Formula  System  Method  Remark  Result
O vacancy near the interface of monoclinic HfO2 with its (001) face on amorphous SiO2  6.0 Å into the amorphous SiO2 from interface 1, total charge 0, reaction: Si-Si + a free H atom → Si• + H-Si, or a bridge of H  RPBE  one path at one site in one model; not checked against measurements  energy of the initial state relative to the neutral site alone and a free H atom 0.14 eV; energy of the transition state relative to the neutral site alone and a free H atom 0.28 eV; energy of the final state relative to the neutral site alone and a free H atom -0.64 eV
an O vacancy near the interface of amorphous SiO2 on amorphous InGaZnO4  5.9 Å into the amorphous SiO2 from interface 2, total charge 0, reaction: Si-Si + a free H atom → Si• + H-Si, or a bridge of H  r2SCAN+rVV10  one path at one site in one model; the start is hardly a minimum; not checked against measurements  energy of the initial state relative to the neutral site alone and a free H atom -0.16 eV
regular Si-O bond near the a-La2O3/a-SiO2 interface  2.7 Å into the amorphous SiO2 from interface 1, total charge 0, reaction: Si-O + a free H atom → Si• + H-O  r2SCAN meta-GGA  one path at one site in one model; an end point may not be fully relaxed; may include a change elsewhere in the stack; the path dips below its start; not checked against measurements  energy of the initial state relative to the neutral site alone and a free H atom 0.08 eV